First-principles data

Crystal  Symmetry  System  Method  Remark  Result
alpha-quartz silica  -  interstitial sodium, q = +1, point group C1, approximately C2  RPBE at r²SCAN's lattice  -  average distance between the defect Na atom and 2 neighboring O atoms 2.175 Å
dimethylaminosilane (DMAS) adsorbed on a bare Ni(100) slab  -  coverage 1.04 per nm², reacted: split into SiC2H6N (on Ni) and 3 × H (on Ni), 3 Si-H bonds opened  vdW-DF2  -  shortest bond from adsorbate Si to surface Ni 2.28 Å
otherwise H-covered Si(001)-2×1 with rebonded SB steps  -  reaction SiH2CH3* + H* → SiH2* + CH4(g) (elimination from an adsorbed fragment; the group's CH3 leaves with the other site's H) at two neighbouring rebonded atoms at a step's foot (Si-SiH2CH3 and Si-H), 4.73 nm² cell  HSE06-D3(BJ)//r²SCAN+rVV10  not checked against measurements; other bonds change too; the path's product lies well above the lowest  E$_a$,rev (from adsorbed products) 1.84 eV
wurtzite aluminum nitride  -  yttrium substituting for aluminum next to a vacant aluminum site, charge -1, spin 1, about Cs symmetry, nucleus: N with 3 Al at 1.86 to 1.88 Å, with the most spin, mean of 2 alike  DD-PBE0 on HSE06 geometries  -  ¹⁴N isotropic hyperfine coupling constant 15.3 MHz; axial part b of the ¹⁴N hyperfine interaction (A∥ = a$_{iso}$ + 2b) 17.5 MHz; ¹⁴N quadrupole coupling constant e²qQ/h 5.03 MHz; Voronoi spin population of the atom 0.766 electrons
one N atom on a suspended h-BN monolayer with a V_B whose 3 rim atoms are O-substituted  -  at the penetration transition state  RPBE-D3(0) on r²SCAN+rVV10 geometries  the highest hop lies on one face, not in the crossing; the top is a crossing of two spin states, not a saddle; changing places with one of the sheet's atoms may be far easier  total spin magnetic moment 1 μ_B; largest antiparallel atomic moment, magnitude in the PAW sphere 0.14 μ_B; m$_{max}$ in the PAW sphere 0.86 μ_B
SiI$_3$OCH$_3$ adsorbed on the Si-terminated NbSi$_2$(10-12) surface pre-covered by 11.7 O nm⁻²  -  slab cell with a surface area of 1.53 nm²  rev-vdW-DF2  this method missed its lab check on clean surfaces; the surface itself rearranges; the layer has a lower arrangement that the search missed; may include a further rebuilding of the surface; it binds differently on the clean surface  change in adsorption energy relative to the clean surface (positive = weaker binding) 0.00 eV
clean InP(110) surface after uptake of 12.2 O atoms/nm²  -  reaction 1/2 O2(g) → O(surface), 1.47 nm² slab cell  rev-vdW-DF2//r²SCAN+rVV10  r2SCAN+rVV10 missed its lab check on metals; a rebuilt layer, which a real surface needn't reach  mean reaction energy between zero coverage and this coverage -2.97 eV; mean energy of reaction for raising the coverage from 8.2 per nm² to this value -2.92 eV
substrate-free ZrO$_2$ film with a thickness of 6 cation layers, cut parallel to the (001) plane of the polar Pca21 crystal  -  polar axis: c, cell: 1x2 (53 Å²), adsorbates per cell: 2 each of OH⁻ (positive face) and H⁺ (negative face), dopants per cell: 1 Ba on Zr sites (middle layers), O vacancies per cell: 1  LDA on r²SCAN+rVV10 geometries  not checked against measurements  incorporation energy per Ba dopant from rocksalt BaO, with monoclinic ZrO$_2$ as by-product 0.166 eV per Ba
amorphous In-Ga oxide (In:Ga = 1:1)  -  O atom (bonded to 1 In and 2 Ga; 3.08 Å from the defect) at an O vacancy (charge 0; the missing O was bonded to 2 In and 2 Ga; nearest metals Ga at 1.3 Å, In at 1.9 Å, In at 2.2 Å, Ga at 2.6 Å and Ga at 3.6 Å)  HSE06 on r²SCAN geometries  such values missed their lab check; a learned potential made the glass  electric quadrupole coupling constant C_Q of the O-17 nucleus 6.44 MHz
clean copper (111) surface  -  reaction AlHMe2 → AlMe2* + H* (dissociative adsorption), in-plane supercell area 0.88 nm²  r²SCAN+rVV10  this method missed its lab check on barriers; no saddle was found; the barrier from the intact adsorbed state is unknown  ΔE‡ (from the start of the path) 0.00 eV
amorphous In-Ga mixed oxide with a molar In-to-Ga ratio of 2:1  -  O atom (bonded to 3 In and 1 Ga; 2.58 Å from the defect) at an O vacancy holding two H (charge +2; as one H on metal and a hydroxyl; the missing O was bonded to 2 In and 1 Ga; nearest metals Ga at 1.9 Å, In at 2.2 Å, In at 2.2 Å, In at 3.4 Å and In at 3.7 Å)  LAK on r²SCAN geometries  such values missed their lab check; a learned potential made the glass  electric quadrupole coupling constant C_Q of the O-17 nucleus -2.14 MHz
bixbyite indium oxide  #206  zinc substituting for indium next to zinc substituting for indium, charge -1, spin 1/2, on the In site with 6 O at a mean 2.18 Å and the In site with 6 O at a mean 2.19 Å, about C1 symmetry, nucleus: In with 6 O at 2.13 to 2.25 Å, 2.25 Å from the atom with the most spin  HSE06  this charge is never the stable one  quadrupolar coupling constant C$_Q$ of ¹¹⁵In 165 MHz; asymmetry of the EFG tensor 0.63; Voronoi spin population of the atom -0.005 electrons; s-orbital spin population in the atom's PAW sphere -0.004 electrons; p contribution to the site's PAW-sphere spin magnetisation -0.004 electrons; d-orbital spin population in the atom's PAW sphere 0.001 electrons
initially bare amorphous InGaZnO$_4$, with O replaced by 2 F at 7.7 per nm²  -  recoil ejection of In from the surface, In kicked along the outward surface normal with 8.822 eV, bonded by 2 In-O and 4 In-F bonds, 1.78 Å beneath the topmost atom, 1.16 nm² supercell, T = 0 K, single trajectory  r²SCAN molecular dynamics  may be off, as the trajectory didn't conserve energy well; a learned potential made the glass  change in potential energy ΔU at t = 226.31 fs 7.17 eV; change in potential energy ΔU at t = 271.31 fs 6.27 eV
fragmentation of surface-bound Ta(CH$_3$)$_3$Cl$_2$ into surface-bound Ta(CH$_3$)$_2$Cl$_2$ and CH$_3$ on silicon-terminated TaSi$_2$(10-12) with 11.8 predeposited silicon atoms per square nanometer  -  slab cell with a surface area of 1.53 nm²  harmonic transition-state theory on rev-vdW-DF2  this method missed its lab check on clean surfaces' barriers; the surface itself rearranges; no saddle, as the path falls straight to the products; may be too fast, as any rise to the separated fragments isn't counted; further bonds break past the saddle  decadic logarithm of the forward rate coefficient in s⁻¹ at 200 °C 10.3; decadic logarithm of the forward rate coefficient in s⁻¹ at 300 °C 10.4; decadic logarithm of the forward rate coefficient in s⁻¹ at 400 °C 10.4; log10 of the reactive sticking probability at 300 °C -1.4
amorphous In-Ga oxide (In:Ga = 1:5)  -  O atom (neighbours Ga at 1.89 Å (which has 4 O), Ga at 1.95 Å (5 O), Ga at 2.13 Å (5 O), In at 2.64 Å (6 O); 1.8 Å from the defect) at an O vacancy (charge +2; the missing O was bonded to 3 Ga; nearest metals Ga at 1.9 Å, Ga at 1.9 Å, Ga at 2.0 Å, Ga at 3.5 Å and Ga at 3.6 Å)  r²SCAN with a full core hole  such values missed their lab check; a learned potential made the glass  O K-edge absorption onset shift relative to the same atom without the defect 0.04 eV; centre-of-gravity shift of the O K-edge absorption spectrum with respect to the same atom in the defect-free cell -0.47 eV
Al$_3$Ru$_2$  #139  gold substituting for ruthenium  optB86b-vdW on r²SCAN geometries  not checked against measurements  heat of solution of gold (references: bulk Au and bulk Ru) 0.62 eV
Ni2Al3  P-3m1  Sc migration by the vacancy mechanism, on Al's site, paired with a vacancy of Al  PBEsol on r²SCAN geometries  not checked against measurements; the host rearranges differently round the pair and the lone vacancy; in the lowest pair an atom of Ni has filled the Al vacancy and left its own site empty  E$_b$(solute–vacancy), with E$_b$ > 0 for attraction 0.88 eV
diamond (carbon)  -  substitutional aluminum next to substitutional aluminum, charge +1, spin 1/2, about Cs symmetry, nucleus: C with 4 C at 1.53 to 1.54 Å, 2.4 Å from the atom with the most spin, mean of 2 alike  HSE06  -  isotropic HFCC for ¹³C 16.1 MHz; ¹³C anisotropic hyperfine parameter b (A∥ = a + 2b) 5.17 MHz; Voronoi spin population of the atom 0.035 electrons; s-orbital spin population in the atom's PAW sphere 0.003 electrons; p contribution to the site's PAW-sphere spin magnetisation 0.025 electrons
fluorinated m-HfO$_2$(-111) at a coverage of 18.3 F atoms nm⁻²  -  C atom (bonded to 3 H and C; C-C 1.51 Å; one of 3 alike) of intact adsorbed Si(OEt)4, surface coverage 0.76 nm⁻²  r²SCAN ΔSCF on r²SCAN+rVV10 geometries  its lab check passed, but had no case like this; the surface is metastable, as it has a lower form; a bond of the surface opens  C 1s BE (vs. E$_{vac}$ of the adsorbate-free surface, one-point calibration to experiment) 291.94 eV
Al–N bond cleavage in AlCl2(H2O)-NH2 (a cluster model of AlN) by HF in aqueous solution  -  3 extra explicit H2O, [etchant] = 1 M, incoming ligand coordinates to the metal first  B3LYP-D4/C-PCM  this method missed its lab check; the metal has fewer neighbors than in many solids, so may react far more easily than its film; the metal may hold too few waters; ωB97M-V's barriers on metals are below measured ones  ΔG(lower → upper point) at T = 25 °C using the barrier-determining pair from ωB97M-V 52.9 kJ mol⁻¹
amorphous InGaZnO_x (In/Ga/Zn molar ratio 4/1/1)  -  O atom (neighbours In at 2.19 Å (which has 5 O), In at 2.25 Å (5 O), In at 2.29 Å (5 O), In at 2.32 Å (6 O); 1.68 Å from the defect) at an O vacancy (charge +2; the missing O was bonded to 4 In; nearest metals In at 2.0 Å, In at 2.3 Å, In at 2.5 Å, In at 2.6 Å and In at 3.1 Å)  r²SCAN ΔSCF  not checked against measurements; a learned potential made the glass; includes a lasting rearrangement of the glass; without the cell's charged background, about 0.2 eV higher per unit of positive charge  E$_B$(O 1s) − ⟨E$_B$(O 1s, defect-free film)⟩ 0.12 eV
titanium silicon carbide  #194  -  r²SCAN+rVV10 on rescaled r²SCAN geometries  -  formation enthalpy -0.98 eV atom⁻¹
amorphous phase of La$_2$Si$_2$O$_7$  -  for a set of 5 structural models, each with 110 atoms  r²SCAN on r²SCAN+rVV10 geometries  a learned potential made the glass  theoretical median Γ–Γ gap including band-tail levels 4.60 eV
Bi_Mo defect in a free-standing 2H-MoTe$_2$ monolayer  -  -  dielectric-dependent range-separated hybrid r²SCAN  the defect holds the carrier little better than the perfect sheet does; a charge is only barely stable; such values missed their lab check  (−1/−2) double acceptor level above the valence band 1.70 eV; (−1/−2) double acceptor level below the conduction band 0.21 eV; vacuum-aligned ε(-1/-2) -3.70 eV